Simulation summary

Calculations on hexagonal NbSi2 with r²SCAN+rVV10 yield a calculated bandgap energy of 0.0 eV. In experiments on NbSi2 (P6222), the band gap is 0 eV (a metal, no gap).